Computed values

Calculations on Tl2AlBS4 (C2) with DFT (r2SCAN) yield a density of 4.93 g/cm³, an energy above competing phases of 71 meV/atom and a cohesive energy of 3.95 eV/atom. Calculations on RhPdAs (Pnma) (without spin polarization) with r²SCAN+rVV10 yield a density of 10.58 g/cm³, a cohesive energy of 4.82 eV/atom and a states at Fermi level of 0.276 per eV per atom. Calculations on PbHfO3 (Ima2) with DFT (r2SCAN) yield a density of 10.24 g/cm³, an energy above competing phases of 19 meV/atom and a cohesive energy of 6.30 eV/atom. With r²SCAN+rVV10, we obtain for ZrHg (P4/mmm) a density of 11.52 g/cm³ and an energy above competing phases of -59 meV/atom. Experimentally, TlF (Pbcm) has a density of 8.36 g/cm³ (orthorhombic) and a cohesive energy of 3.02 eV per atom (heats of formation). With r²SCAN+rVV10, we obtain for TlF (Pbcm) a density of 9.07 g/cm³ and a cohesive energy of 3.51 eV/atom. Calculations on ZrSnO4 (Cmmm) with DFT (r2SCAN) yield a density of 6.06 g/cm³, an energy above competing phases of 41 meV/atom and a cohesive energy of 6.15 eV/atom. With DFT (r2SCAN), we obtain for NaSrAlTeO6 (F-43m) a density of 5.39 g/cm³, an energy above competing phases of 38 meV/atom and a cohesive energy of 4.86 eV/atom. With DFT-LDA, we obtain for Co3Ni2RuP3 (Amm2) a density of 8.47 g/cm³ and a states at Fermi level of 0.97 per eV per atom. Calculations on Fe5Sb4 (Imm2) with DFT (r2SCAN) yield a density of 8.13 g/cm³, an energy above competing phases of 113 meV/atom, a cohesive energy of 3.61 eV/atom and a states at Fermi level of 0.34 per eV per atom. When Li2SnO3 (β, C2/c) is measured, the density is 4.98 g/cm³ (single crystal, X-ray density, X-ray diffraction). With DFT (r2SCAN), we obtain for Li2SnO3 (C2/m) a density of 5.03 g/cm³ and a cohesive energy of 4.55 eV/atom. Measurements on HgGa2S4 (I-4) find a density of 5 g/cm³ (defect chalcopyrite). Calculations on defect chalcopyrite HgGa2S4 with DFT (r2SCAN) yield a density of 4.85 g/cm³, an energy above competing phases of -28 meV/atom and a cohesive energy of 3.24 eV/atom. Calculations on KMgVO4 (Pnma) with DFT (r2SCAN) yield a density of 3.20 g/cm³ and a cohesive energy of 5.28 eV/atom.